Simulation summary

Calculations on the etch step (*N)2(*NH)Si(CH3) + HF(g) → (*N)2SiF(CH3)···*NH2 (HF adding across the Si-N back bond (to *NH)) on β-Si₃N₄(0001) with NH₂ and NH coverages of 6.0 and 6.0 nm⁻² (computational cell spanning 1.50 nm² in the surface plane) with r²SCAN+rVV10 (remark: charges from the smooth valence density) yield a net Bader charge on the atoms originating from the gas at the transition state of -0.30 e and a total Bader charge of the gas-derived atoms in the adsorbed product state of -0.38 e.

Calculations on the etch step (*O)2Si(OH)2 + H3PO4(g) → (*O)Si(OH)2(OPO(OH)2) + *OH (H3PO4 breaking the Si-O back bond; once the site has reacted with 1 H2O) on amorphous SiO2 with 4.1 OH per nm² (at the Si that starts bonded to O at 1.61, O at 1.63, O at 1.63 and O at 1.63 Å, whose 1.63 Å bond breaks, 1.45 nm² cell) with r²SCAN+rVV10 (remark: one patch of a glass that a learned potential made; one site of one small amorphous model; the surface is metastable, as it has a lower form; charges from the smooth valence density) yield a net Bader charge on the atoms originating from the gas at the transition state of -0.06 e and a total Bader charge of the gas-derived atoms in the adsorbed product state of -0.10 e.

With r²SCAN+rVV10, we obtain for the etch step *AlF2 + HF(g) → *AlF2-F + H (on 1 O) (HF splitting its H-F bond) on a-Al₂O₃ with a surface fluorine concentration of 7.2 at./nm² (site with one Al initially bonded to two F (1.65, 1.72 Å) and two O (1.79, 1.82 Å), cell area 1.11 nm²) (remark: one patch of a glass that a learned potential made; one site of one small amorphous model; the product has a lower form; the surface is metastable, as it has a lower form; charges from the smooth valence density) a total Bader charge of the gas-derived atoms in the adsorbed product state of -0.15 e.

With r²SCAN+rVV10, we obtain for the etch step PF3(g) → F (on 1 In and 1 Zn) + PF2 (on 1 O) (PF3 breaking its P-F bond) on bare amorphous InGaZnO4 (1.16 nm² cell) (remark: one patch of a glass that a learned potential made; charges from the smooth valence density) a net Bader charge on the atoms originating from the gas at the transition state of -0.12 e and a total Bader charge of the gas-derived atoms in the adsorbed product state of -0.01 e.